Simulation summary

Formula & Space group & Case & Functional & Remark & Result \\
\hline
Ga$_{3}$CuAs$_{2}$Se$_{2}$ & No. 115 & - & r2SCAN+SOC & The undoped crystal's own electrons and holes change the coefficient by 10 μV/K or more up to 10¹⁹ per cm³ at 600 K and up to 10²⁰ at 900 K, and the second set's often at heavier doping and lower temperature too. Those values, of which some even have their sign reversed, hang on the gap, and on giving electrons and holes the same relaxation time. r2SCAN usually makes a gap too narrow. HSE06 gives these bands a gap of 0.91 eV & intrinsic carrier concentration at 300 K 1.4e+16 cm^-3; intrinsic carrier concentration at 600 K 7.2e+17 cm^-3; intrinsic carrier concentration at 900 K 4e+18 cm^-3 \\
magnesium tin fluoride (Mg$_{2}$SnF$_{6}$) & No. 162 & at 300 K & DFT-r2SCAN & - & phonon thermal conductivity in the a direction inside one 100 nm grain 2.4 W m⁻¹ K⁻¹; phonon thermal conductivity in the b direction inside one 100 nm grain 2.4 W m⁻¹ K⁻¹; lattice thermal conductivity κ$_{L}$ of an individual 100 nm crystallite along the c axis 1.8 W m⁻¹ K⁻¹ \\
strontium gadolinium oxide (Sr$_{3}$Gd$_{4}$O$_{9}$) & No. 146 & - & r2SCAN and HSE06 & - & maximum TSM electromechanical coupling k² 1.3 %; largest effective e$_{31}$ of a substrate-clamped film 0.31 C/m²; maximum harvesting FOM (e$_{31}$,f)²/(ε_0ε_r) 0.6 GPa \\
K$_{3}$B$_{6}$O$_{10}$Cl & No. 160 & - & DFT-r2SCAN & signs depend on the cell's orientation & piezoelectric polarisation per unit strain, e$_{15}$ -0.08 C/m²; piezoelectric polarisation per unit strain, e$_{22}$ -0.02 C/m²; piezoelectric polarisation per unit strain, e$_{31}$ -0.07 C/m²; piezoelectric polarisation per unit strain, e$_{33}$ 0.31 C/m² \\